First-principles data

ZnI2 on Mo(110); detailed balance with unit sticking on r²SCAN+rVV10//rev-vdW-DF2 (remark: the same calculation in rev-vdW-DF2 missed its lab check on binding energies; a bond is so stretched that an adsorbate may be little more than its pieces; some starts fell apart, so it may be short-lived); log10 k_des (s⁻¹) at 200 °C: -25.7; log10 k_des (s⁻¹) at 300 °C: -18.5; log10 k_des (s⁻¹) at 400 °C: -13.4
HBr* on the Si-terminated hexagonal MoSi2(10-11) surface; detailed balance with unit sticking on rev-vdW-DF2 (remark: this method missed its lab check on binding energies); log10 k_des (s⁻¹) at 200 °C: 11.6; log10 k_des (s⁻¹) at 300 °C: 12.0; log10 k_des (s⁻¹) at 400 °C: 12.2
AlH2F on Ir(111); detailed balance with unit sticking on r²SCAN+rVV10//rev-vdW-DF2 (remark: the same calculation in rev-vdW-DF2 missed its lab check on binding energies; a bond is so stretched that an adsorbate may be little more than its pieces); log10 k_des (s⁻¹) at 200 °C: -32.3; log10 k_des (s⁻¹) at 300 °C: -23.7; log10 k_des (s⁻¹) at 400 °C: -17.8